Computed values

amorphous InGaZnO₄ cooled from the melt at 3 K/ps, O atom (bonded to 3 In and 1 Ga; 3.15 Å from the defect) at an O vacancy (charge +2; the missing O was bonded to 1 In, 1 Ga and 1 Zn; nearest metals Ga at 2.2 Å, In at 2.3 Å, Zn at 2.3 Å, Zn at 2.7 Å and Zn at 3.2 Å) by HSE06 on r²SCAN geometries (remark: such values missed their lab check; a learned potential made the glass) => NQCC C_Q for ¹⁷O -2.18 MHz